DFT results

Task: estimate the r2SCAN meta-GGA result for Na<sub>2</sub>PdTe (#194).
Answer: density 4.96 g/cm³, energy above competing phases 191 meV/atom, cohesive energy 2.79 eV/atom and states at Fermi level 0.02 per eV per atom

Task: estimate the r2SCAN meta-GGA result for K7Ni3O6 (P4/mmm).
Answer: density 2.67 g/cm³ and cohesive energy 3.54 eV/atom

Experiment gives Lu2O3 (Ia-3) a Young's modulus of 204 GPa. Experiment gives Lu2O3 (Mn2O3 type, Ia-3) a shear modulus of 69.31 GPa (polycrystal, 293 K, 96% dense, resonance).
Q: What does DFT (PBE) give for Lu2O3 (Pmma)?
A: The shear modulus is 51 GPa and the Young's modulus is 136 GPa.

Task: estimate the HSE06 hybrid DFT result for silver(I) iodide (#216).
Answer: magnetic moment 0.0 μB per atom

Q: What does r2SCAN+rVV10 give for Na<sub>2</sub>Ti<sub>5</sub>O<sub>8</sub>N<sub>2</sub> (#8)?
A: The magnetic moment is 0.0 μB per atom.

Q: What does r2SCAN meta-GGA give for ZrVSe<sub>2</sub> (#11)?
A: The formation energy is -1.2 eV per atom.

Q: What does r2SCAN meta-GGA give for CaBeSi (#109)?
A: The density is 2.28 g/cm³, the energy above competing phases is 94 meV/atom, the cohesive energy is 3.84 eV/atom and the states at Fermi level is 0.33 per eV per atom.

In the lab, SnCl2 (phase not stated) shows a formation enthalpy of -325.1 kJ/mol (298 K, marked uncertain).
Task: estimate the r2SCAN meta-GGA result for SnCl2 (P21/c).
Answer: formation energy -1.1 eV per atom

Task: estimate the r2SCAN meta-GGA result for Ti<sub>5</sub>Be<sub>2</sub>B<sub>4</sub> (#115) (remark: the magnetic order is undecided).
Answer: magnetic moment 0.0 μB per atom

Q: What does a learned potential, on a structure that the potential relaxed and DFT didn't give for La<sub>2</sub>CdO<sub>4</sub> (#55)?
A: The volume by a learned potential, on a structure that it relaxed and DFT didn't is 15.34 Å³ per atom, the formation energy by a learned potential, on a structure that it relaxed and DFT didn't is -2.930 eV per atom and the energy above rivals by a learned potential, on a structure that it relaxed and DFT didn't is 122 meV per atom.

Task: estimate the r2SCAN meta-GGA result for Ba2CaAl3Ge3 (P-31m).
Answer: magnetic moment 0.0 μB per atom

Task: estimate the r2SCAN meta-GGA result for Ni<sub>2</sub>PdCl<sub>6</sub> (#164).
Answer: volume 22 Å³ per atom

Task: estimate the r2SCAN meta-GGA result for ReIrSi<sub>3</sub> (#54).
Answer: volume 14 Å³ per atom

Task: estimate the r2SCAN meta-GGA result for α-NaFeO2-type SrHfN2 (R-3m).
Answer: density 8.56 g/cm³, energy above competing phases 17 meV/atom and cohesive energy 6.03 eV/atom

Q: What does r2SCANh give for KNaO (#215)?
A: The calculated least direct gap is 3.24 eV, the density is 2.48 g/cm³ and the energy above competing phases is 60 meV/atom.

Task: estimate the HSE06 hybrid DFT result for Pb<sub>2</sub>MgF<sub>6</sub> (#136).
Answer: volume 17 Å³ per atom